| formula | symmetry | system | functional | result |
|---|---|---|---|---|
| BaCoRhAsP | C222 | 2 + 2 superlattice | PBEsol | average DOS within approximately ±0.4 eV of the Fermi level 0.750 states/eV per atom |
| ordered Zr0.5Ti0.5Al3 | I4mm, #107 | 1 + 1 superlattice | r2SCAN | average DOS within approximately ±0.4 eV of the Fermi level 0.295 states/eV per atom |
| AgCu2Br4 | P-42m | - | PBEsol | average DOS within approximately ±0.4 eV of the Fermi level 0.871 states/eV per atom |
| Mn2FeIr2CoGa2 | P-4m2 | - | PBEsol | average DOS within approximately ±0.4 eV of the Fermi level 0.677 states/eV per atom; spin polarization ratio near the Fermi energy 78.32 %; maximum atom-resolved spin moment 2.859 Bohr magnetons |